With HISS, we obtain for monoclinic Ga₂SeSTe [No. 9] a volume of 27.3 Å³ per atom.
Calculations on hexagonal Zr₃Ti₃Ga₂P [No. 189] with r2SCAN meta-GGA yield a density of states within about 0.2 eV of the Fermi level of 0.655 states/eV per atom.